crystal  space group  system  method  remark  result
Al1 Ge1 Hf1  Cmcm, #63  ε_biax = +1.5% in the (001) plane  r2SCAN meta-GGA  -  density of states N(E) averaged over approximately EF ± 0.2 eV 0.390 states/eV per atom; ΔE vs. the undeformed cell 3.776 meV per atom; mean in-plane stress (negative in compression) 2.368 GPa
Al2 Cu1 Ti2  I4mm, #107  ε_biax = +2% in the (001) plane  DFT-LDA  -  density of states N(E) averaged over approximately EF ± 0.2 eV 0.676 states/eV per atom
Ir4 Mn5  I4/mmm, #139  external pressure of 6 GPa  r2SCAN meta-GGA  not the ground state; doubtful: the run may have ended in a false, metastable or unconverged electronic or spin state  density of states N(E) averaged over approximately EF ± 0.2 eV 0.944 states/eV per atom; spin polarization P close to the Fermi level -18.27 %; largest local magnetic moment (spin contribution) 2.889 Bohr magnetons
Li8 Sn1  I4/mmm, #139  -  optB88-vdW  -  density of states N(E) averaged over approximately EF ± 0.2 eV 0.362 states/eV per atom
CsCl-type CoSi  Pm-3m  -4.5% biaxial strain in the (001) plane, other dimensions held  WC  -  density of states N(E) averaged over approximately EF ± 0.2 eV 0.685 states/eV per atom; average band velocity magnitude at EF 3.218 10⁵ m/s; spin polarization P close to the Fermi level -37.24 %; largest local magnetic moment (spin contribution) 0.390 Bohr magnetons; ΔE vs. the undeformed cell 65.29 meV per atom; mean in-plane stress (negative in compression) -25.37 GPa
NaCl-type HgSe  -  -  DFT-LDA  -  density of states N(E) averaged over approximately EF ± 0.2 eV 0.551 states/eV per atom; average band velocity magnitude at EF 6.651 10⁵ m/s
La4Fe4AlGa  C2  -  HSE06 hybrid DFT  -  density of states N(E) averaged over approximately EF ± 0.2 eV 0.441 states/eV per atom; spin polarization P close to the Fermi level -26.61 %; largest local magnetic moment (spin contribution) 3.090 Bohr magnetons
Ca2 O4 Ta1  I4/mmm, #139  -  HSE06 hybrid DFT  -  density of states N(E) averaged over approximately EF ± 0.2 eV 0.275 states/eV per atom
TiTaSi  I4/mmm  -  GGA-PBEsol  -  density of states N(E) averaged over approximately EF ± 0.2 eV 0.530 states/eV per atom
Sn1 Tm1 Zn1  P63/mmc, #194  in the unit cell of TmZnAl  HSE06 hybrid DFT  -  density of states N(E) averaged over approximately EF ± 0.2 eV 0.245 states/eV per atom; spin polarization P close to the Fermi level -26.89 %; largest local magnetic moment (spin contribution) 1.051 Bohr magnetons
Ga1 Mg1 Pt2  Fm-3m, #225  -  MS1  -  density of states N(E) averaged over approximately EF ± 0.2 eV 0.439 states/eV per atom; average band velocity magnitude at EF 7.727 10⁵ m/s
In3 Pd4 Sb1 Sn2  P3m1, #156  -  GGA-PBEsol  -  density of states N(E) averaged over approximately EF ± 0.2 eV 0.340 states/eV per atom
S1 Si1 U1  P4/nmm, #129  -  r2SCAN meta-GGA  -  density of states N(E) averaged over approximately EF ± 0.2 eV 0.972 states/eV per atom; spin polarization P close to the Fermi level 81.70 %; largest local magnetic moment (spin contribution) 2.211 Bohr magnetons
Al3 Cu1 Ni1 Pd1 Y3  P-6, #174  -  r2SCAN meta-GGA  -  density of states N(E) averaged over approximately EF ± 0.2 eV 0.692 states/eV per atom
Co1 Cu2 Mo1  P4/mmm, #123  in the unit cell of MoCoNi2  r2SCAN meta-GGA  -  density of states N(E) averaged over approximately EF ± 0.2 eV 1.001 states/eV per atom; average band velocity magnitude at EF 2.411 10⁵ m/s; spin polarization P close to the Fermi level 28.85 %; largest local magnetic moment (spin contribution) 1.740 Bohr magnetons
Fe6 Pd1 Pt1  Fm-3m, #225  uniaxially strained by +0.5% along [001]  GGA-PBEsol  -  density of states N(E) averaged over approximately EF ± 0.2 eV 1.100 states/eV per atom; spin polarization P close to the Fermi level -58.06 %; largest local magnetic moment (spin contribution) 2.625 Bohr magnetons; magnetocrystalline anisotropy energy (positive for an easy axis) -0.009 meV per atom; volumetric magnetocrystalline anisotropy Kmc (positive for easy axis, negative for easy plane) -0.116 MJ/m³; mL (most magnetic element) 0.072 Bohr magnetons